Computed values

Compound  Case  Theory  Remark  Adsorption energy (negative if bound) [eV]
MgCp2 adsorbed on α-quartz SiO2(0001) with 9.7 geminal silanols per nm²  adsorbed without dissociation, 0.70/nm²  RPBE-D3//r²SCAN+rVV10  the same calculation in r2SCAN+rVV10 missed its lab check  -0.42